DFT results

Ba2SrSn2O7 (I4/mmm, tetragonal), at 15 GPa by MS2 (remark: doubtful) → hole mass (harmonic mean over directions) 2.236 m_e
ordered Mg0.5Hg0.5S0.25Se0.75 (R3m, rhombohedral) by r2SCAN → hole mass (harmonic mean over directions) 0.191 m_e
RbAlAsH (P63mc), on the lattice of RbAlPH by LDA → hole mass (harmonic mean over directions) 0.345 m_e
Zn2Si2P3Sb (C2), on the lattice of Zn2Si2As3Sb by LDA → hole mass (harmonic mean over directions) 0.185 m_e
6H-SiC by HSE06 (remark: doubtful: the result may have an error that comes from the set-up or the analysis) → hole mass (harmonic mean over directions) 0.586 m_e [observed: hole mass 1 m_e (6H, p-type, Hall measurements)]
ordered ZnS0.5Te0.5 (I-42d, tetragonal) by PBEsol+D3(BJ) → hole mass (harmonic mean over directions) 0.289 m_e
Ag3PSe4 (Pmn21, orthorhombic), ε_biax = +3% in the (001) plane by r2SCAN (remark: doubtful) → hole mass (harmonic mean over directions) 1.008 m_e
wurtzite AlAs (P63mc), +2% uniaxial strain along [0001] by rVV10 → hole mass (harmonic mean over directions) 0.230 m_e, energy relative to the unstrained cell 3.770 meV/atom, uniaxial stress, positive in tension 2.531 GPa
InSiO3 (P-31m), -2% uniaxial strain along [1-100] by LDA → hole mass (harmonic mean over directions) 0.992 m_e
Ba2SrMgS4 (P2/m, monoclinic) by GLLB-SC → hole mass (harmonic mean over directions) 0.679 m_e
Ga2Al4P3Sb3 (P-4m2, tetragonal), ε_biax = -3.6% in the (001) plane by HSE12s (remark: doubtful) → hole mass (harmonic mean over directions) 0.223 m_e
LaScO3 (P2/c, monoclinic), with the lattice vectors of LaLuO3 by PBEsol (remark: doubtful) → hole mass (harmonic mean over directions) 1.379 m_e
Li4Pb2S5O (Cm, monoclinic), with the lattice vectors of Li4Ge2S5O by r2SCAN → hole mass (harmonic mean over directions) 0.876 m_e
SO3 (P21/c, monoclinic), +2.25% [001]/[010] shear strain by r2SCAN+D3(BJ) → hole mass (harmonic mean over directions) 3.486 m_e, median energy of the optical transitions 11.61 eV, energy relative to the unstrained cell 0.196 meV/atom, shear stress 0.232 GPa
NaSc2BiO6 (R3, rhombohedral) by HSE06 (remark: doubtful) → hole mass (harmonic mean over directions) 3.952 m_e
C22H10Cl4N2 (P-1, triclinic), at 1 GPa by PBEsol+D3(BJ) (remark: doubtful) → hole mass (harmonic mean over directions) 2.074 m_e
BaIn2O4 (I4/mmm), on the lattice of SrIn2O4 by SCAN → hole mass (harmonic mean over directions) 1.370 m_e
Au2ZnSnS4 (I-42m, tetragonal) by AK13 (remark: doubtful: the gap is so narrow that the bands may be inverted) → hole mass (harmonic mean over directions) 0.209 m_e
SnGeSi4N8 (Pm), +1% uniaxial strain along [100] by GFN1-xTB (tight binding) → hole mass (harmonic mean over directions) 2.372 m_e, energy relative to the unstrained cell 0.677 meV/atom, uniaxial stress, positive in tension 1.827 GPa
C4H9Cl2F3O3PSSb (P21/c, monoclinic) by rVV10 → hole mass (harmonic mean over directions) 3.509 m_e
B4SbAsP2 (Pm), +1.5% shear strain between [010] and [001] by r2SCAN → hole mass (harmonic mean over directions) 0.321 m_e, energy relative to the unstrained cell 1.054 meV/atom, shear stress 1.654 GPa
KHS (Pmm2) by LDA (remark: doubtful) → hole mass (harmonic mean over directions) 0.929 m_e
La2CCl2 (P-3m1, trigonal) by PBEsol+U+SOC → hole mass (harmonic mean over directions) 1.795 m_e
ordered Cd0.875Hg0.125Se0.125Te0.875 (Pmm2, orthorhombic) by PBEsol (remark: doubtful: the gap is so narrow that the bands may be inverted) → hole mass (harmonic mean over directions) 0.078 m_e